Calculations on the net deposition reaction MoF6 (g) + 3⁄2 CH3OH (g) -> Mo (s) + 3⁄2 CO (g) + 6 HF (g) with rev-vdW-DF2 (remark: this method missed its lab check, putting depositions too far uphill) yield an electronic reaction energy ΔE_r of 3.80 eV, a Gibbs free energy change at 200 °C for gaseous reactants and products each at 1 bar of 0.16 eV, a Gibbs free energy change at 300 °C for gaseous reactants and products each at 1 bar of -0.53 eV and a Gibbs free energy change at 400 °C for gaseous reactants and products each at 1 bar of -1.23 eV.

Calculations on the reaction Rh(C2H4)2Cp(g) + 10 O2(g) → Rh(s) + 9 CO2(g) + 9/2 H2(g) + 2 H2O(g) with r2SCAN+rVV10//rev-vdW-DF2 (remark: this method missed its lab check, putting depositions too far uphill) yield an electronic reaction energy ΔE_r of -40.28 eV, a Gibbs free energy change at 200 °C for gaseous reactants and products each at 1 bar of -43.07 eV, a Gibbs free energy change at 300 °C for gaseous reactants and products each at 1 bar of -43.55 eV and a Gibbs free energy change at 400 °C for gaseous reactants and products each at 1 bar of -44.05 eV.

With rev-vdW-DF2, we obtain for the reaction IrH(PF3)4(g) + 9/4 O2(g) → Ir(s) + 4 POF3(g) + 1/2 H2O(g) (remark: this method missed its lab check, putting depositions too far uphill) an electronic reaction energy ΔE_r of -10.29 eV, a Gibbs free energy change at 200 °C for gaseous reactants and products each at 1 bar of -10.90 eV, a Gibbs free energy change at 300 °C for gaseous reactants and products each at 1 bar of -11.04 eV and a Gibbs free energy change at 400 °C for gaseous reactants and products each at 1 bar of -11.16 eV.

With r2SCAN+rVV10//rev-vdW-DF2, we obtain for the reaction 1/2 [RuCl4]2(g) + 4 HI(g) → Ru(s) + 2 I2(g) + 4 HCl(g) (remark: this method missed its lab check, putting depositions too far uphill) an electronic reaction energy ΔE_r of -1.04 eV, a Gibbs free energy change at 200 °C for gaseous reactants and products each at 1 bar of -1.83 eV, a Gibbs free energy change at 300 °C for gaseous reactants and products each at 1 bar of -2.01 eV and a Gibbs free energy change at 400 °C for gaseous reactants and products each at 1 bar of -2.18 eV.